Computed values

rhombohedral BaPb3 in #166, structure optimized with r2SCAN by r2SCAN with spin–orbit coupling → ballistic conductance per unit area across the (0001) plane 0.292 ×10¹⁵ S/m², ballistic conductance per unit area across the (10-10) plane 0.199 ×10¹⁵ S/m², ballistic conductance per unit area across the (11-20) plane 0.197 ×10¹⁵ S/m², ballistic conductance per unit area across the (10-11) plane 0.204 ×10¹⁵ S/m²
orthorhombic SrPtIn2 in #63, structure optimized with r2SCAN, axes chosen so that b > c > a by PBEsol → ballistic conductance per unit area across the (111) plane 0.419 ×10¹⁵ S/m²